First-principles data

Formula, Case, Functional, Remark, Result
dimer-reconstructed Si(100)-(2×1) surface with each dimer atom capped by one H, "etch step (*Si)SiF3 + HCl(g) → *SiH + SiClF3(g) (HCl breaking the last Si-Si back bond; once the site has reacted with 2 HF), cell area 1.18 nm²", r2SCAN+rVV10, other bonds change too, zero-point correction to the activation barrier (from the adsorbed state) -0.07 eV; zero-point correction to the transition-state energy (relative to the separated reactants) -0.04 eV
bare rutile TiO2(110), "etch step F2(g) → F (on 1 O) + F (on 1 Ti) (F2 breaking its F-F bond), 1.15 nm² cell", r2SCAN+rVV10, sensitive to the slab's thickness, zero-point correction to the activation barrier (from the adsorbed state) -0.01 eV; zero-point correction to the transition-state energy (relative to the separated reactants) 0.01 eV; zero-point correction to the adsorption energy before reaction 0.02 eV; zero-point correction to the reaction energy (from the separated reactants to the product) 0.04 eV
Si₀.₅Ge₀.₅(100)(2×1) with one Cl per dimer atom, "etch step (*Si)SiCl3 + HCl(g) → *SiH + SiCl4(g) (HCl breaking the last Si-Si back bond; once the site has reacted with 2 Cl2), cell area 1.22 nm²", r2SCAN+rVV10, includes the strain of a crowded layer; one random arrangement of the alloy; other bonds change too; the saddle covers only a later part of the step, zero-point correction to the activation barrier (from the start of the path) -0.06 eV; zero-point correction to the transition-state energy (relative to the separated reactants) -0.04 eV
Ti(0001) at a terrace loading of 0.8 F/nm², "etch step *TiF + *F → TiF2(g) (the Ti is an adatom, and takes F from the terrace), cell area 1.19 nm²", r2SCAN+rVV10, r2SCAN+rVV10's magnetism here may be an artefact, zero-point correction to the activation barrier -0.02 eV